Calculated properties

Compound; Case; Functional; Remark; Core-level C 1s binding-energy shift (relative to C bonded to 3 H and C in gaseous butanal) [eV]
hydroxylated α-Al2O3(0001), with 15.3 bridging OH per nm²; "C atom (in a molecule with no bond to the surface; bonded to 3 H and C) of intact adsorbed butanal, coverage 0.73 per nm²"; PBEsol ΔSCF on r2SCAN+rVV10 geometries; not checked against measurements; -1.04